| formula | space group | method | computed direct gap Eg,dir [eV] |
|---|---|---|---|
| LaRb2SbTe3S | Pm | GW (G0W0 from r2SCAN) | 2.453 |